DFT results

We ran LAK on r²SCAN geometries on an O atom (bonded to 1 Ga and 2 Zn; to 1 Ga and 3 Zn without the defect; 3.20 Å from the defect) at an O vacancy holding two H (charge 0; as two H on metals; the missing O was bonded to 2 Ga and 1 Zn; nearest metals Zn at 1.7 Å, Ga at 2.0 Å, Ga at 2.7 Å, Zn at 2.8 Å and Zn at 3.5 Å) in amorphous InGaZnO4 of low density (5.24 g/cm³) (remark: such values missed their lab check; a learned potential made the glass; includes a lasting rearrangement of the glass) and found that its C_Q (e²qQ/h) of ¹⁷O is 4.02 MHz.